DFT results

With GGA-PBEsol, we obtain for La4SnSe3(100) [I4/mmm] (6.1 Å film) a specific surface energy of 0.6 J/m².
With GGA-PBEsol, we obtain for a neutral Zr vacancy (8-fold site) in Zr3RuFe2 [P4/mmm] (24-atom cell) a cell spin magnetic moment of 0.000 μB and a maximum site-projected spin moment of 0.000 μB.
Calculations on SrAu2Al2(100) [I4/mmm] (6.5 Å film) with r²SCAN yield a work function of 3.6 eV.
Calculations on As at the Sb position (site 1 of 3) in Al2PSb [Cm] (16.7% As) with evGW0@r²SCAN yield a calculated largest energy gap near the Fermi level of 1.520 eV and a calculated occupied-unoccupied gap of 1.520 eV.
Calculations on K2NiF4-type Ca2SiO4 [I4/mmm] with GW (G₀W₀@r²SCAN) yield a calculated largest energy gap near the Fermi level of 6.982 eV and a calculated occupied-unoccupied gap of 6.982 eV.
Calculations on N at the O position in Ba2MnWO6 [I4/mmm] (1 in 18) with PBEsol+DMFT (remark: not the ground state) yield a largest local d moment surviving at long times in the paramagnet of 4.764 μB and a maximum instantaneous local moment of a d shell of 4.788 μB.
With r²SCAN+SOC, we obtain for NbWTi4Si2C8 [Pm] a density of states N(E) averaged over approximately EF ± 0.4 eV of 0.296 states/eV per atom.
With HSE, we obtain for Cu at the Ge position in thortveitite-type Sc2Ge2O7 (16.7% Cu) a unit cell dimension a of 6.416 Å, a lattice parameter b of 8.801 Å, a c-axis length of 4.963 Å, a mean dopant–neighbour distance over the 4 closest atoms of 1.842 Å and an atomic volume change ΔΩ/Ω0 of 0.283 %.